{"formula": "CdI", "sg": "P3̄m1, #164", "xc": "r²SCAN+rVV10", "density [g/cm^3]": 5.36, "energy relative to competing phases [meV/atom]": 57, "cohesive energy per atom [eV atom⁻¹]": 1.87}
{"formula": "CuHgTeI", "sg": "Pmma, #51", "case": "(110) slab", "xc": "r²SCAN+rVV10", "surface energy σ [J m⁻²]": 0.34}
{"formula": "MgPtAl₂O₆", "sg": "P1̄, #2", "xc": "r2SCAN", "net magnetization [Bohr magnetons per atom]": 0.00}
{"formula": "Be₃Zn₅As₄I₄", "sg": "P1, #1", "xc": "HSE06", "calculated min. direct gap [eV]": 3.01, "calculated band gap with SOC [eV]": 2.84}
{"formula": "Hf₂Zr₃TaC₃N₃", "sg": "P2/m, #10", "xc": "r2SCAN", "enthalpy of formation [eV atom⁻¹]": -1.46}
{"formula": "La₇Sb₆", "sg": "R3, #146", "case": "NSP calculation", "xc": "r2SCAN", "density [g/cm^3]": 6.19, "cohesive energy per atom [eV atom⁻¹]": 4.60, "N(EF) [per eV per atom]": 0.857}
{"formula": "Ti3Ta5Ir8Cu3Si8", "sg": "Amm2", "case": "(102) surface", "xc": "r2SCAN", "remark": "may be polar", "surface energy σ [J m⁻²]": 2.01}
{"formula": "Ti₂TaNbC₄", "sg": "R3̄m, #166", "xc": "r2SCAN", "atomic volume [Å³/atom]": 10.7}
{"formula": "Hf2Ni3Pd3", "sg": "P3m1", "xc": "r2SCAN", "atomic volume [Å³/atom]": 14.3}
{"formula": "Sc3Bi2Br2", "sg": "R-3m", "xc": "r²SCAN+D4", "density [g/cm^3]": 6.13, "energy relative to competing phases [meV/atom]": 41, "N(EF) [per eV per atom]": 0.38}
{"formula": "W₂Be₃Si", "sg": "Cmcm, #63", "case": "(010) slab", "xc": "r2SCAN", "work function Φ [eV]": 4.78}
{"formula": "Ti2Pd4Zn", "sg": "I4/mmm", "case": "slab: large", "xc": "r2SCAN", "r²SCAN ΔE_ads(H) [eV]": -0.52}
{"formula": "IrInSn", "sg": "F4̄3m, #216", "case": "(111) slab", "xc": "r2SCAN", "remark": "on the In side of (111), nearest to Ir", "dissociative adsorption barrier of gas-phase H₂ (r2SCAN) [eV]": 0.36, "H₂ dissociation TS energy (r2SCAN) [eV]": 0.36}
{"formula": "lead(IV) sulfide", "sg": "I4/mcm, #140", "case": "(112) slab", "xc": "r²SCAN+rVV10", "ionization energy [eV]": 4.30}
{"formula": "Ag₄CuAl₂F₁₂", "sg": "P1̄, #2", "case": "(001) slab, slab: large", "xc": "the study of adsorption in HSE06+D4 (starting from r²SCAN+rVV10's structures)", "HSE06-D4 adsorption energy of CO [eV]": -0.70}
{"formula": "LaSn", "sg": "Cmcm, #63", "xc": "r2SCAN", "density [g/cm^3]": 6.65, "energy relative to competing phases [meV/atom]": -21, "cohesive energy per atom [eV atom⁻¹]": 4.52, "N(EF) [per eV per atom]": 0.60}